First-principles data

Task: estimate the r2SCAN+rVV10 result for a t-ZrO<sub>2</sub> (001) slab in vacuum (P42/nmc, 4 cation layers) (indices based on a 3.6 × 3.6 × 5.2 Å unit cell, bare surfaces) (remark: the same calculation in HSE06 missed its lab check; the k-mesh can miss a band edge).
Answer: bulk-referenced ionization potential (average of the two surfaces) 7.98 eV

Task: estimate the RPBE//rev-vdW-DF2 result for Al(C<sub>2</sub>H<sub>5</sub>)<sub>2</sub>I(a) → Al(C<sub>2</sub>H<sub>5</sub>)I(a) + C<sub>2</sub>H<sub>5</sub>(a) at the Al-terminated Al<sub>3</sub>Ta(110) surface (remark: this method puts whole depositions too far uphill).
Answer: ΔE<sub>rxn</sub> (species adsorbed separately) 0.00 eV

Q: What does ωB97M-V//PBE0-D3(BJ) give for the gas-phase reaction As(iPr)3 → AsH(iPr)2 + propene (remark: not checked against measurements)?
A: The reaction enthalpy ΔH<sub>r</sub> at T = 298 K is 88.4 kJ/mol, the Gibbs energy change on reaction at 298 K and 1 bar is 33 kJ/mol, the Gibbs energy change on reaction at 500 K and 1 bar is -6 kJ/mol and the Gibbs energy change on reaction at 700 K and 1 bar is -43 kJ/mol.

Q: What does ωB97M-V//ωB97X-D3(BJ) give for the unimolecular decomposition of Si(GeH<sub>3</sub>)F<sub>3</sub>(g) to Si(GeH<sub>3</sub>)F<sub>2</sub>(g) and F(g) (remark: not checked against measurements)?
A: The bond dissociation energy D_0 is 6.80 eV.